Calculated properties

We ran r2SCAN on HSE06 geometries on a hafnium–oxygen divacancy (V_Hf–V_O) in HfZrO4 (Pc, No. 7) (polar orthorhombic phase, Hf and Zr in alternate (001) planes, charge -1, spin 1/2, on the O site with 2 Hf and 1 Zr at a mean 2.11 Å, about C1 symmetry, nucleus: O with 1 Hf at 2.09 Å and 2 Zr at 2.10 to 2.12 Å, 2.72 Å from the atom with the most spin) (remark: this charge is never the stable one) and found that its ¹⁷O nuclear quadrupole coupling e²Qq/h is 1.28 MHz and its spin-up minus spin-down electron count in the atom's Voronoi cell is 0.022 electrons.

We ran r2SCAN on HSE06 geometries on the C–O complex (C_i–O_i) in 4H-SiC (4H polytype, charge -1, spin 1/2, about Cs symmetry, nucleus: O with 1 C at 1.42 Å and 3 Si at 1.93 to 1.94 Å, part of the defect, 2.22 Å from the atom with the most spin) and found that its ¹⁷O nuclear quadrupole coupling e²Qq/h is -8.33 MHz and its spin-up minus spin-down electron count in the atom's Voronoi cell is 0.003 electrons.

We ran r2SCAN on HSE06 geometries on an Al vacancy in theta-Al2O3 (charge +2, spin 3/2, on the Al site with 4 O at a mean 1.77 Å, about C1 symmetry, nucleus: O with 3 Al at 1.76 to 1.84 Å, 7.68 Å from the atom with the most spin) (remark: a lower, rearranged state exists; the state is in doubt; the ground state is unsure) and found that its ¹⁷O nuclear quadrupole coupling e²Qq/h is 3.71 MHz and its spin-up minus spin-down electron count in the atom's Voronoi cell is 0.038 electrons.

When Ti on the Zr site in baddeleyite (ZrO2) (charge +2, spin 1, about C1 symmetry, nucleus: O with 1 Ti at 1.89 Å and 2 Zr at 2.21 to 2.41 Å, 2.54 Å from the atom with the most spin) is calculated with r2SCAN on HSE06 geometries (remark: a lower, rearranged state exists), the ¹⁷O nuclear quadrupole coupling e²Qq/h is -2.54 MHz and the spin-up minus spin-down electron count in the atom's Voronoi cell is 0.325 electrons.

We ran DD-PBE0 on HSE06 geometries on an In vacancy in InGaZnO4 (P2/m, No. 10) (Ga and Zn ordered in rows, charge 0, spin 1/2, on the In site with 6 O at a mean 2.19 Å, about C1 symmetry, nucleus: O with 1 O at 1.31 Å and 1 In at 2.41 Å, part of the defect and with the most spin) (remark: the state is in doubt; the sign means little, as η is near 1) and found that its ¹⁷O nuclear quadrupole coupling e²Qq/h is -14.0 MHz.

We ran r2SCAN on HSE06 geometries on the Cu–vacancy complex (Cu_Zn–V_O) in ZnO (charge +2, spin 1/2, about Cs symmetry, nucleus: O with 1 Cu at 1.85 Å and 3 Zn at 1.97 to 2.02 Å, 1.85 Å from the atom with the most spin, mean of 2 alike) and found that its ¹⁷O nuclear quadrupole coupling e²Qq/h is -1.46 MHz and its spin-up minus spin-down electron count in the atom's Voronoi cell is 0.089 electrons.

When Fe on the Ti site in rutile (TiO2) (charge +1, spin 3/2, about C2v symmetry, nucleus: O with 3 Ti at 1.93 to 1.98 Å, 3.49 Å from the atom with the most spin, mean of 2 alike) is calculated with r2SCAN on HSE06 geometries (remark: this charge is never the stable one; the ground state is unsure), the ¹⁷O nuclear quadrupole coupling e²Qq/h is 1.30 MHz and the spin-up minus spin-down electron count in the atom's Voronoi cell is 0.008 electrons.

When the W interstitial in monoclinic HfO2 (P2_1/c, No. 14) (charge +3, spin 1/2, about C1 symmetry, nucleus: O with 1 W at 2.08 Å and 3 Hf at 2.10 to 2.29 Å, 2.08 Å from the atom with the most spin) is calculated with r2SCAN on HSE06 geometries, the ¹⁷O nuclear quadrupole coupling e²Qq/h is -3.36 MHz and the spin-up minus spin-down electron count in the atom's Voronoi cell is 0.035 electrons.

We ran PBEsol on HSE06 geometries on Ti on In's site next to interstitial O in bixbyite In2O3 (Ia-3) (charge 0, spin 1/2, on the In site with 6 O at a mean 2.19 Å, about C1 symmetry, nucleus: O with 1 Ti at 2.10 Å, 3 In at 2.12 to 2.23 Å and 1 O at 2.40 Å, 2.4 Å from the atom with the most spin) (remark: this charge is never the stable one; the sign means little, as η is near 1) and found that its ¹⁷O nuclear quadrupole coupling e²Qq/h is -0.71 MHz.

We ran r2SCAN on HSE06 geometries on a magnesium–oxygen divacancy (V_Mg–V_O) in MgO (charge -1, spin 1/2, about C4v symmetry, nucleus: O with 6 Mg at 2.09 to 2.14 Å, 2.09 Å from the atom with the most spin, mean of 4 alike) and found that its ¹⁷O nuclear quadrupole coupling e²Qq/h is -0.50 MHz and its spin-up minus spin-down electron count in the atom's Voronoi cell is 0.026 electrons.

We ran r2SCAN on HSE06 geometries on interstitial Ga in beta-Ga2O3 (C2/m) (charge +2, spin 1/2, about Cs symmetry, nucleus: O with 3 Ga at 1.85 to 1.98 Å, 2.94 Å from the atom with the most spin, mean of 2 alike) (remark: this charge is never the stable one) and found that its ¹⁷O nuclear quadrupole coupling e²Qq/h is 5.71 MHz and its spin-up minus spin-down electron count in the atom's Voronoi cell is 0.085 electrons.

We ran r2SCAN on HSE06 geometries on interstitial C next to interstitial O in diamond cubic Si (Fd-3m) (charge +1, spin 1/2, about Cs symmetry, nucleus: O with 3 Si at 1.77 to 1.84 Å, part of the defect, 2.53 Å from the atom with the most spin) (remark: sensitive to the k-mesh) and found that its ¹⁷O nuclear quadrupole coupling e²Qq/h is 5.90 MHz and its spin-up minus spin-down electron count in the atom's Voronoi cell is -0.001 electrons.

We ran r2SCAN on HSE06 geometries on the Pt interstitial in α-quartz SiO2 (P3_221, No. 154) (charge -1, spin 1/2, about C1 symmetry, nucleus: O with 2 Si at 1.61 to 1.72 Å, 2.84 Å from the atom with the most spin) (remark: this charge is never the stable one) and found that its ¹⁷O nuclear quadrupole coupling e²Qq/h is -4.02 MHz and its spin-up minus spin-down electron count in the atom's Voronoi cell is 0.044 electrons.

We ran r2SCAN on HSE06 geometries on Cu on Ti's site in tetragonal SrTiO3 (I4/mcm) (charge -1, spin 1, about C1 symmetry, nucleus: O with 2 Ti at 1.97 Å and 2 Sr at 2.67 to 2.73 Å, 5.84 Å from the atom with the most spin) (remark: some of the distortion may be the host's own) and found that its ¹⁷O nuclear quadrupole coupling e²Qq/h is -1.20 MHz and its spin-up minus spin-down electron count in the atom's Voronoi cell is 0.011 electrons.

We ran r2SCAN on HSE06 geometries on an oxygen divacancy (V_O–V_O) in cubic Y2O3 (charge -1, spin 1/2, about C2 symmetry, nucleus: O with 4 Y at 2.24 to 2.29 Å, 4.29 Å from the atom with the most spin, mean of 2 alike) and found that its ¹⁷O nuclear quadrupole coupling e²Qq/h is -0.87 MHz and its spin-up minus spin-down electron count in the atom's Voronoi cell is 0.035 electrons.

We ran r2SCAN on HSE06 geometries on Ge on the Hf site in HfSiO4 (I4_1/amd, No. 141) (charge -1, spin 1/2, about C2v symmetry, nucleus: O with 1 Si at 1.62 Å, 1 Ge at 2.10 Å and 1 Hf at 2.12 Å, 2.1 Å from the atom with the most spin, mean of 2 alike) (remark: this charge is never the stable one) and found that its ¹⁷O nuclear quadrupole coupling e²Qq/h is 3.25 MHz and its spin-up minus spin-down electron count in the atom's Voronoi cell is 0.036 electrons.

When N on the O site in zircon (ZrSiO4) (charge 0, spin 1/2, about Cs symmetry, nucleus: O with 1 Si at 1.62 Å and 2 Zr at 2.13 to 2.27 Å, 2.81 Å from the atom with the most spin, mean of 2 alike) is calculated with HSE06 (remark: the sign means little, as η is near 1), the ¹⁷O nuclear quadrupole coupling e²Qq/h is -2.65 MHz and the η_Q is 0.95.

We ran r2SCAN on HSE06 geometries on Al on the La site in hexagonal La2O3 (charge +1, spin 1/2, about Cs symmetry, nucleus: O with 5 La at 2.67 to 2.80 Å and 4 O at 2.96 to 3.01 Å, with the most spin) and found that its ¹⁷O nuclear quadrupole coupling e²Qq/h is -14.0 MHz and its spin-up minus spin-down electron count in the atom's Voronoi cell is 0.791 electrons.

When a nitrogen–silicon divacancy (V_N–V_Si) in sinoite (Si2N2O) (charge 0, spin 1/2, about C1 symmetry, nucleus: O with 2 Si at 1.66 Å, 3.0 Å from the atom with the most spin) is calculated with r2SCAN on HSE06 geometries, the ¹⁷O nuclear quadrupole coupling e²Qq/h is -5.39 MHz and the spin-up minus spin-down electron count in the atom's Voronoi cell is 0.013 electrons.